Simulation summary

Compound  Case  Theory  Remark  Final-state length of the newly formed C–H bond [Å]
H-terminated 4H-SiC(0001) (one H per surface Si atom)  etch step (*C)SiH3 + H(g) → *CH + SiH3(g) (H• breaking the last Si-C back bond, from the C side; once the site has reacted with 2 H2), 0.98 nm² slab model  r2SCAN+rVV10  may include the relief of strain in an etched pit; on the hexagonally stacked one of this polytype's two terraces  1.08